Calculations on the recoil ejection of Al from the surface of AlN(10-10) with one F on each top Al and one H on each top N (PKA: Al with 4 Al–N bonds to the surface, depth from topmost atom: 2.45 Å, E_PKA = 23.61 eV, direction: outward normal, cell: 0.93 nm², temperature: 0 K, one trajectory) with r²SCAN molecular dynamics yield a magnetic moment within the Al's atomic spheres (at 4.21 fs) of 0.00 μB, a magnetic moment within the Al's atomic spheres (at 8.71 fs) of 0.00 μB, a magnetic moment within the Al's atomic spheres (at 12.7 fs) of 0.00 μB, a magnetic moment within the Al's atomic spheres (at 17.81 fs) of 0.00 μB, a magnetic moment within the Al's atomic spheres (at 23.41 fs) of 0.12 μB and a magnetic moment within the Al's atomic spheres (at 28.55 fs) of 0.20 μB.